Calculated properties

non-crystalline SiO2 with 4.1 surface OH groups per square nanometer, HfI4 adsorbed, in-plane cell area 1.45 nm² | HSE06-D3(BJ)//r2SCAN+rVV10 (remark: not checked against measurements; one patch of a glass that a learned potential made; the reference surface relaxed to a lower form; the slab has a lower form) | molecular adsorption energy (negative if bound): -1.64 eV
Ru (0001), bare, tricarbonyl(trimethylenemethane)ruthenium adsorbed on a full inhibitor layer of acetylacetone (enol) (bound by Hacac → C5H7O2* + ½ H2; 2.5 per nm²), in-plane cell area 1.57 nm² | r2SCAN+rVV10 (remark: not checked against measurements) | molecular adsorption energy (negative if bound): -0.61 eV